Computed values

compound & case & method & remark & lg(k/s⁻¹) for passage through the transition state at 100 °C & lg(k/s⁻¹) for passage through the transition state at 200 °C & lg(k/s⁻¹) for passage through the transition state at 300 °C & lg(k/s⁻¹) for passage through the transition state at 400 °C \\
\hline
a-SiO$_{2}$ surface with an areal OH density of 4.1 × 10¹⁴ cm⁻² & reaction O-H* + O-Ti(OEt)3* → (O)2Ti(OEt)2* + EtOH (later ligand exchange; following O-H* + Ti(OEt)4 → O-Ti(OEt)3* + EtOH; the grafted Ti is bonded to one O of the surface), 1.45 nm² cell & transition-state theory on HSE06-D3(BJ)//r2SCAN+rVV10 & r2SCAN+rVV10 missed its lab check on barriers; may be largely strain; one patch of a glass that a learned potential made; the products lie above the transition state & 2.5 & 4.5 & 5.9 & 6.8 \\